Calculations on a C vacancy near the interface of SiO2 on 4H-SiC(1-100) (5.6 Å into the 4H-SiC from interface 1, at a site bonded to 4 Si) with r²SCAN (remark: one site in one model; not converged with the cell's size; an unsure charge correction; the same calculation in HSE06 missed its lab check) yield an effective correlation energy U (negative for negative-U behavior), charge state -1 of -0.66 eV, an effective correlation energy U (negative for negative-U behavior), charge state -2 of 0.51 eV and an effective correlation energy U (negative for negative-U behavior), charge state -3 of 0.23 eV.